{"formula": "clean GaN(10-10) surface", "case": "surface Ga atom (bonded to 3 N, and to Ru of the adsorbate; 0.3 Å above the adsorbate-free surface's top heavy atom) beside intact adsorbed RuCp2, adsorption density 1.01 nm⁻²", "xc": "HSE06 ΔSCF on r2SCAN+rVV10 geometries", "remark": "its lab check passed, but had no case like this; partly dissociated, with a bond stretched by over 18%; its calibration, in a metal, may not carry over", "BE(Ga 2p3/2) relative to E_vac of the surface prior to adsorption (single-line experimental calibration) [eV]": 1121.27}
{"formula": "SiO₂(101) (α-cristobalite, 4.9 single silanols/nm²)", "case": "band of the O-H stretch of hydrogen-bonded OH bonded to Si (the 3rd highest in wavenumber of 3 such; one mode per cell) at the reacting site after the step O-SiMe3* + Sn(NMe2)4 → O-Sn(NMe2)3* + SiMe3(NMe2) (earlier: SiMe3(NMe2) binds at O-H and loses NMe2 as HNMe2), computational cell 1.6 nm² in area", "xc": "rev-vdW-DF2", "remark": "not checked against measurements; the product may have lower forms", "IR band intensity per simulation cell (electric field along the surface normal) [km/mol]": 720}
{"formula": "decomposition of chemisorbed or physisorbed CH₃N(CH₃)CH₂CH₂N to surface-bound CH₃N(CH₂)CH₂CH₂N and H on Co/Si-terminated CoSi₂(110)", "xc": "RPBE//rev-vdW-DF2", "reaction barrier measured from the adsorbed reactant [eV]": 1.00}
{"formula": "gas-phase dissociation Se(NHMe)(NEtMe) → Se(NEtMe) + NHMe", "xc": "PBE0-D3(BJ)//ωB97X-D3(BJ)", "remark": "not checked against measurements", "BDE at 0 K [eV]": 1.92}
{"formula": "originally adsorbate-free Si(111) in the (2×2) adatom/rest-atom reconstruction, with 10.4 Br nm⁻² added by adsorption", "case": "periodic surface cell, 1.53 nm² in area", "xc": "r2SCAN+rVV10", "remark": "a rebuilt layer, which a real surface needn't reach", "mean Bader charge per added bromine atom bonded to 1 Si [e]": -0.67, "r(Br-Si), average bond length for added Br atoms bonded to 1 Si [Å]": 2.224}
{"formula": "Rh2Si", "sg": "Pnma", "case": "Co2Si-type structure, axes b < a < c, in tension along [001], other stresses relaxed", "xc": "DFT (r2SCAN)", "tensile modulus at low strain [GPa]": 159}
{"formula": "Ag at the Σ9 (114)[1-10] symmetric tilt grain boundary in fcc Rh", "case": "substituting for Rh, 3.26 solute atoms per nm²", "xc": "DFT (r2SCAN)", "d_min(Ag-Ag) [Å]": 2.69, "nearest-neighbor Ag-Rh distance (shortest) [Å]": 2.79, "net Bader charge of the Ag solute atom [e]": 0.11, "grain boundary expansion relative to the clean boundary, measured along the boundary normal [Å]": 0.11}
{"formula": "amorphous Ga-Zn oxide (Ga:Zn = 5:1)", "case": "O atom (bonded to 3 Ga; 2.84 Å from the defect) at interstitial H (charge -1; as H on metal; nearest metals Ga at 1.6 Å, Zn at 2.2 Å, Zn at 2.8 Å, Ga at 2.9 Å and Ga at 3.0 Å)", "xc": "HSE06 on r2SCAN geometries", "remark": "such values missed their lab check; a learned potential made the glass; usually not the lowest form at this charge", "NQCC C_Q for ¹⁷O [MHz]": 6.23}
{"formula": "amorphous indium gallium zinc oxide with an atomic ratio of In:Ga:Zn = 10:1:1", "case": "In atom (bonded to 6 O at 2.13 to 2.24 Å), no defects, quench #5", "xc": "r2SCAN with semicore states", "remark": "such values missed their lab check, which had only other elements; a learned potential made the glass", "indium-115 quadrupolar coupling C_Q [MHz]": 105}
{"formula": "monoclinic HfO₂", "case": "titanium-vacancy pair (TiHf–VO), O site with 3 Hf ligands, mean bond length 2.08 Å, net spin moment 1 μB when the charge is +1 and 2 μB when it is 0", "xc": "r2SCAN + one-dimensional multiphonon theory with HSE06 coupling", "remark": "the spin is unsure; from an extrapolated curve; near or past the s-wave limit, so it only shows fast capture; such values missed their lab check badly, and real capture can be far faster", "electron capture cross-section σ_n at 300 K via direct multiphonon emission, defect charge q = +1 before capture [cm²]": 8e-14}
{"formula": "third intermediate in the aqueous cleavage of the Si-N bond of Si(OH)2F-NHSiH3 (a cluster model of silicon nitride) by HF with H3PO4", "case": "3 further explicit waters, etchant at 1 mol/L, its parts already together, associative path; at this point: adduct", "xc": "B3LYP-D4/C-PCM", "Si-N bond distance (bond to the leaving group) [Å]": 1.970}
{"formula": "hydroxylated wurtzite ZnO(10-10) bearing terminal OH, bridging OH and H₂O at 3.0, 3.0 and 3.0 per nm² respectively", "case": "C atom (in C4H10AlO; bonded to H, O and 2 C) of the adsorbed product of the step O-H* + AlMe2(OiPr) → O-AlMe(OiPr)* + CH4, adsorption density 0.75 nm⁻²", "xc": "PBEsol ΔSCF on r2SCAN+rVV10 geometries", "remark": "not checked against measurements; the product may have lower forms", "C 1s binding energy shift relative to C bonded to H, O and 2 C in gas-phase AlMe2(OiPr) [eV]": -1.05}